Computed values

- GaGe2As in R3m: Meep, on r2SCAN with the gap of HSE06 WGP extinction ratio at 365 nm 32.1 dB, transmission of the wire grid at 365 nm 62 %
- Re5NiOs4 in Pmma: Meep, on r2SCAN WGP extinction ratio at 365 nm 45.5 dB, transmission of the wire grid at 365 nm 62 %
- AuCu3-type YIn3 in Pm-3m: Meep, on r2SCAN WGP extinction ratio at 365 nm 24.2 dB, transmission of the wire grid at 365 nm 69 %
- NbMoGeSi3 in P4mm: Meep, on r2SCAN WGP extinction ratio at 365 nm 55.0 dB, transmission of the wire grid at 365 nm 57 %
- Ag3Ge5P6 in I-43m: Meep, on r2SCAN with the gap of HSE06 WGP extinction ratio at 365 nm 52.9 dB, transmission of the wire grid at 365 nm 55 %
- Sn5SiO3 in P21, gap: HSE06, wavelength: 365, period: 100, width: 30, height: 150: Meep, on PBEsol WGP extinction ratio at 365 nm 29.9 dB, transmission of the wire grid at 365 nm 66 %
- Ag2CuO4 in P-1: Meep, on r2SCAN+U with the gap of HSE06 WGP extinction ratio at 365 nm 19.5 dB, transmission of the wire grid at 365 nm 69 %
- Ga2Al3O8 in C2/m: Meep, on r2SCAN WGP extinction ratio at 365 nm 0.5 dB, transmission of the wire grid at 365 nm 92 %